Computed values

With DFT (r2SCAN), we obtain for Hf3LiMgN4 (R3m) a bulk modulus of 203 GPa.
Calculations on Ru2Pt (R-3m) with DFT (r2SCAN) yield a bulk modulus of 307 GPa.
With DFT (r2SCAN), we obtain for Co12Ni9Te4 (Pmm2) a bulk modulus of 108 GPa.
With r2SCAN+U, we obtain for Ge7V3O20 (Cmmm) a bulk modulus of 255 GPa.